According to PBE with spin-orbit coupling, Sr2HgSn (Fm-3m) has an E_g (PBE+SOC) of 0.00 eV.